DFT results

* orthorhombic VIr, under uniaxial strain of -1.5% in the [100] direction, other dimensions fixed: GGA-PBEsol Fermi-surface average of vF 2.821 10⁵ m/s, elastic strain energy 4.308 meV atom⁻¹, tension-positive uniaxial stress -7.283 GPa
* BaIrTe (P-6m2): LDA (remark: doubtful) Fermi-surface average of vF 3.505 10⁵ m/s
* AuZn (P-6m2), lattice fixed to that of AuAl: HSE (remark: doubtful) Fermi-surface average of vF 11.24 10⁵ m/s
* PtZn2 (P-3m1): LDA (VWN)+SOC (remark: doubtful) Fermi-surface average of vF 7.717 10⁵ m/s
* AuInGa2 (P4/mmm), lattice fixed to that of AuInSn2: vdW-DF2 (remark: doubtful) Fermi-surface average of vF 6.337 10⁵ m/s
* L10 AuCu (P4/mmm), uniaxial strain ∥ [001]: -2.4%: r²SCAN (remark: doubtful) Fermi-surface average of vF 10.04 10⁵ m/s
* dititanium nitride (P-3m1), lattice fixed to that of Hf2N: r2SCAN+SOC Fermi-surface average of vF 2.254 10⁵ m/s
* Zr2CuSn (P4/mmm), lattice fixed to that of Ti2CuSn: HSE12s (remark: doubtful) Fermi-surface average of vF 4.375 10⁵ m/s
* TiZr3 (Pmm2): SOGGA (remark: doubtful) Fermi-surface average of vF 2.508 10⁵ m/s
* La2CoSn (R3m): AM05 Fermi-surface average of vF 2.276 10⁵ m/s
* Ba3La (P-6m2), lattice fixed to that of Ba3Sr: vdW-DF3-opt1 (remark: doubtful) Fermi-surface average of vF 1.959 10⁵ m/s
* MoGeO2 (R-3m), uniaxial strain ∥ [11-20]: -2%: r²SCAN Fermi-surface average of vF 6.471 10⁵ m/s, elastic strain energy 2.633 meV atom⁻¹, tension-positive uniaxial stress -4.286 GPa
* ZrPd (P4/nmm), lattice fixed to that of TaPd: GGA-PBEsol (remark: doubtful) Fermi-surface average of vF 3.690 10⁵ m/s
* LaCo2Ag (P4/mmm): r²SCAN Fermi-surface average of vF 4.140 10⁵ m/s
* La2AgMg (Amm2): r²SCAN Fermi-surface average of vF 3.249 10⁵ m/s, Voigt–Reuss–Hill shear modulus 13.57 GPa, VRH Young's modulus 35.96 GPa, ν_VRH 0.325, vL (polycrystal) 3.001 km s⁻¹, transverse elastic wave velocity in the polycrystal 1.527 km s⁻¹
* ScZrRuIr (F-43m): HSE (remark: doubtful) Fermi-surface average of vF 4.407 10⁵ m/s